Formula  Symmetry  experiment  Method  Remark  Enthalpy of formation [eV per atom]
CoCuTi2  P4/mmm, No. 123  -  LDA  doubtful: it includes the strain energy of another functional's geometry  -0.19
Nb2W5  R-3m  -  TPSS  doubtful: it includes the strain energy of another functional's geometry  -0.04
WGaCl6  F-43m  -  revTPSS  doubtful: it includes the strain energy of another functional's geometry  -0.73
AlNSe2Zn2  Cmc21, No. 36  -  r²SCAN  -  -0.89
WHfSSe2Te  P3m1  -  LDA  doubtful: it includes the strain energy of another functional's geometry  -0.80
Au5In4Ni  C2/m, No. 12  -  r²SCAN  -  -0.20
ordered MgS0.25Se0.5Te0.25  Aem2, No. 39  -  r²SCAN  -  -1.39
zinc diarsenide  P-3m1, No. 164  ZnAs2 (P21/c): formation enthalpy = -7.6 kcal/mol (298 K)  PET-OMat-S (machine-learned potential)  -  0.09
FeSn4  P4/mcc, No. 124  -  HSE06  doubtful: it includes the strain energy of another functional's geometry  0.35
In2Ni9Zn  P4/mmm, No. 123  -  PBEsol  -  -0.08
GePbTe6  P4/mmm, No. 123  -  LDA  doubtful: it includes the strain energy of another functional's geometry  -0.04
Al6IrLa  P4/mmm, No. 123  -  r²SCAN  -  -0.62
Sc4ZrFe5  P4/mmm  -  MS-PBEl  doubtful: it includes the strain energy of another functional's geometry  0.00
ordered Sr0.5Ca0.5AuSn  P-3m1, No. 164  -  TPSS  doubtful: it includes the strain energy of another functional's geometry  -0.70
Co3Mo3Pt2  Pmm2, No. 25  -  SOGGA  doubtful: it includes the strain energy of another functional's geometry  -0.04
Co5Si  P-3m1  -  PBEsol  -  -0.17